First-principles data

Within r2SCAN+rVV10 on rescaled r2SCAN geometries, I at a vacancy trap on the Si sublattice of TiSi in Pnma, no. 62 (remark: not checked against measurements; the lowest interstitial has a host atom off its site, which may take a high barrier to reach; in the undisturbed crystal it would dissolve less, bind to vacancies much more strongly and perhaps move faster; the small cell strains the interstitial, raising its energy) is found to have a common logarithm of the vacancy content per matrix atom that puts half of the I in I–vacancy complexes at 100 °C of -91.6, a common logarithm of the vacancy content per matrix atom that puts half of the I in I–vacancy complexes at 400 °C of -50.7 and a common logarithm of the vacancy content per matrix atom that puts half of the I in I–vacancy complexes at 800 °C of -31.7.